ωB97M-V//ωB97X-D3(BJ) gives gaseous RhClBr (name: bromochlororhodium) an electronic energy of the doublet relative to the quartet of 0.43 eV.